First-principles data

compound & case & functional & remark & log10 of the uptake rate ratio of Ru(0001) to ZrO2 at 150 °C & log10 of the uptake rate ratio of Ru(0001) to ZrO2 at 250 °C \\
\hline
bare Ru(0001) versus hydroxylated monoclinic ZrO2(-111), with 4.5 bridging OH per nm² & initial uptake of bis(ethylcyclopentadienyl)ruthenium after the inhibitor butylphosphonic acid (100 Pa; a full layer wherever it stays), precursor at 10 Pa & transition-state theory on optB88-vdW//r2SCAN+rVV10 (no better than guessing on published processes) & r2SCAN+rVV10 missed its lab check on sticking probabilities; first steps on ideal surfaces, not a film's selectivity; this approach missed its lab check on selectivity; uptake on Ru(0001) may be too low; uptake on ZrO2 may be too low & -52.0 & -42.3 \\